Calculated properties

compound	space group	functional	remark	result
VHf2S4	#12	DFT (r2SCAN)	-	DOS at the Fermi level 0.33 per eV per atom
In6NiCa	#123	DFT (r2SCAN)	-	enthalpy of formation -0.26 eV/atom
Li2Mo4O13	P-1	r²SCAN+SOC	-	spin splitting of the valence band 0.00 meV; linear spin-splitting coefficient for holes 0.00 eV Å; spin splitting of the conduction band 0.00 meV; spin-splitting coefficient αCB 0.00 eV Å
PdHgP2O7	#15	DFT (r2SCAN)	-	electron effective mass mn* (density of states) 3.0 m₀; effective DOS Nc (T = 300 K) 1.3e+20 cm⁻³; energy separation to the next conduction band 0.43 eV; mh 6.0 m₀; hole DOS mass mdh 14 m₀; effective valence band density of states (300 K) 1.3e+21 cm⁻³
In4As3Te	I-42m	r²SCAN+rVV10	-	shear modulus 9.3 GPa; Young's modulus 26.0 GPa; Poisson's ratio (μ) 0.41; ρ 5.43 g/cm^3; inverse volume compressibility 46.4 GPa; A^U 0.02
RuI3Br	#11	r²SCAN+rVV10	-	energy above hull (E_hull) 26 meV atom⁻¹; crystal binding energy relative to isolated atoms 2.67 eV/atom; ρ 5.84 g/cm^3; formation enthalpy with spin-orbit coupling -0.159 eV/atom
PdSbSe	#198	DFT (r2SCAN)	metallic, and in good metals electrons carry most of the heat	electronic thermal conductivity κe at room temperature estimated using the Wiedemann-Franz law 16 W/(m K); Pugh's ratio B/G 2.59; longitudinal sound velocity vL 4.20 km/s; transverse elastic wave velocity vt 2.12 km/s; average speed of sound 2.38 km/s; Debye temperature 254 K; κph,min 0.60 W/(m K)
PtLaF7	#14	DFT (r2SCAN)	-	electron band mass 16.00 m₀
AlGa3Sc2	#69	DFT (r2SCAN)	-	Bader volume averaged over Sc sites 12.1 Å3; Bader volume averaged over Ga sites 22.6 Å3; Bader volume averaged over Al sites 13.7 Å3
Ca2BN	#12	r²SCAN+rVV10	-	Ca-3d N(EF) per eV per Ca atom 0.27; B-2p N(EF) per eV per B atom 0.19; N-2p N(EF) per eV per N atom 0.098
GdSrLiS3	#12	r²SCAN shifted to the HSE06 gap	-	refractive index n (λ → ∞) 2.26; electronic dielectric constant 5.12; n(589 nm) 2.38; long-wavelength Δn 0.055; 589 nm birefringence 0.068; E_onset (direct absorption, α = 1/μm) 3.01 eV
FeSr4SbO8	#65	r²SCAN+U	-	hole effective mass along [010] 5.9 m₀; mh* along a 6.2 m₀; c-axis hole effective mass 8.7 m₀
Ga2Zn2Ni3	#166	DFT (r2SCAN)	-	free-carrier plasma energy without interband screening 5.67 eV; unscreened plasma energy (minimum over polarisation directions) 4.61 eV; position of the lowest plasmon resonance 14.53 eV; −ε1/ε2 at 633 nm 0.77; solar energy absorption of an opaque layer 37 %; daylight transmittance of a 10 nm film 37 %
Cu2PdNi	#123	DFT (r2SCAN)	-	free-carrier plasma frequency 4.85 eV; vF,rms 4.27 ×10⁵ m/s; electrical resistivity times electron MFP 10.4 ×10⁻¹⁶ Ω m²; minimum plasma energy ħω_p 4.50 eV; ωp,max 5.50 eV; ρ0λ along the best axis 8.98 ×10⁻¹⁶ Ω m²
Rh2BaLiAs2	#164	DFT (r2SCAN)	-	number of electrons in occupied 4p states per As atom 3.9; As 4p-band center vs. EF (occupied states) -3.85 eV
PtPd5Sr4P6	#71	DFT (r2SCAN)	-	CIE L* 67; colour parameter a* 4; color parameter b* -1; metric chroma C*ab 4